Calculated properties

With DFT-r2SCAN, we obtain for elemental ruthenium (space group Fm$\bar{3}$m) (in compression along [100], other stresses relaxed) (remark: run without spin, though a magnetic state lies lower at the highest stress; past the first instability in r2SCAN) a length of the most stretched Ru–Ru bond at 16% compressive strain of 2.886 Å.